{"compound": "NaSi₂N₃", "space_group": "P3₁", "method": "HSEsol", "theoretical band gap [eV]": 5.6}
{"compound": "SrLaScSiO₆", "space_group": "F4̄3m", "method": "r2SCAN meta-GGA", "theoretical band gap [eV]": 4.2}
{"compound": "NiAs-type zirconium monotelluride", "space_group": "P6₃/mmc", "method": "r2SCAN meta-GGA", "theoretical band gap [eV]": 0.0}
{"compound": "BaCuAlSi₂S₇", "space_group": "P6₁", "method": "r2SCAN meta-GGA", "theoretical band gap [eV]": 2.0}
{"compound": "CdAs₂ (cadmium diarsenide)", "space_group": "I4₁22", "method": "HSE06 hybrid DFT", "theoretical band gap [eV]": 0.9, "measured": "band gap = 1.0 eV (tetragonal)"}
{"compound": "TlGa3O6", "space_group": "Pna21", "method": "HSE06 hybrid DFT", "theoretical band gap [eV]": 2.7}
{"compound": "Y₃Si₂Te₂", "space_group": "P6̄m2", "method": "r2SCAN+rVV10", "theoretical band gap [eV]": 0.0}
{"compound": "PdHfO₄", "space_group": "Pnc2", "method": "HSE06 hybrid DFT", "theoretical band gap [eV]": 2.1}
{"compound": "Li₂Zn₃O₄", "space_group": "P4̄m2", "method": "HSE06 hybrid DFT", "theoretical band gap [eV]": 3.2}
{"compound": "Hf₉CdSn₂", "space_group": "P4/mmm", "method": "DFT (PBEsol)", "theoretical band gap [eV]": 0.0}
{"compound": "Na3CuTa4O12", "space_group": "R3", "method": "HSE06 hybrid DFT", "theoretical band gap [eV]": 2.5}
{"compound": "Be2HfF8", "space_group": "P4/nnc", "method": "r2SCAN meta-GGA", "theoretical band gap [eV]": 7.4}
{"compound": "Hf₉ZnSn₂", "space_group": "P4/mmm", "method": "r2SCAN meta-GGA", "theoretical band gap [eV]": 0.0}
{"compound": "ErZrIr₆", "space_group": "P4/mmm", "method": "r2SCAN meta-GGA", "remark": "4f levels left out", "theoretical band gap [eV]": 0.0}
{"compound": "Zr₉O₁₀", "space_group": "C2", "method": "HSE06 hybrid DFT", "theoretical band gap [eV]": 0.5}
{"compound": "Zr6CuSn2", "space_group": "Cmcm", "method": "r2SCAN+rVV10", "theoretical band gap [eV]": 0.0}
{"compound": "BaEuFe₂O₅", "space_group": "P4/mmm", "method": "r2SCAN meta-GGA", "theoretical band gap [eV]": 0.0}
{"compound": "Li₇CuTe₂O₁₀", "space_group": "P1̄", "method": "r2SCAN meta-GGA", "theoretical band gap [eV]": 1.0}
{"compound": "Hf₃InB₄", "space_group": "P6̄m2", "method": "r2SCAN meta-GGA", "theoretical band gap [eV]": 0.0}
{"compound": "Ba₃Cd₂As₂F₄", "space_group": "I4/mmm", "method": "r2SCAN+rVV10", "theoretical band gap [eV]": 1.4}
{"compound": "Ca2Sb2O7", "space_group": "Imma", "method": "HSE06 hybrid DFT", "theoretical band gap [eV]": 3.8, "measured": "band gap = 4.02 eV"}
{"compound": "Co₃CuSi₈", "space_group": "P4/mmm", "method": "r2SCAN meta-GGA", "theoretical band gap [eV]": 0.0}
{"compound": "YBiHf₂O₈", "space_group": "P1̄", "method": "DD-r2SCANH with spin-orbit coupling", "theoretical band gap [eV]": 4.0}
{"compound": "Ca₂PbTiO₆", "space_group": "P2₁/c", "method": "an optimally tuned hybrid with spin-orbit coupling", "theoretical band gap [eV]": 3.6}